Simulation summary

KPtGa₄Ge₂ (P4/mmm), (001) slab; r²SCAN+rVV10; electron work function 2.50 eV
Ta₇B₄C₆ (C2/m), (001) slab; r²SCAN; electron work function 6.37 eV